Computed values

Formula; Space group; System; Theory; Remark; Formation energy [eV]
Y2H2BrI3; P3m1; neutral Li interstitial, 32-atom cell, from the pure elements; TPSS; doubtful: it includes the strain energy of another functional's geometry; 0.49